C34H18O20Sr5 (P-1), neutral V_C center, site 2i at 0.26 0.48 0.58, C-rich
functional: r²SCAN+rVV10
formation enthalpy: 0.57 eV